According to the study of adsorption in HSE06+D4 (starting from r2SCAN's structures), the orthorhombic Ho3GaO6 (1 1 0) surface (space group No. 36) (remark: at this coverage) has an E_ads(H) from HSE06+D4 of 1.09 eV.
At the the study of adsorption in HSE06+D4 (starting from r2SCAN's structures) level, the (101) surface of CaPdCu (space group Pnma) shows an E_ads(H) from HSE06+D4 of -0.464 eV, a HSE06-D4 adsorption energy of CO of -1.25 eV and a HSE06-D4 adsorption energy of H relative to that of CO of 0.79 eV.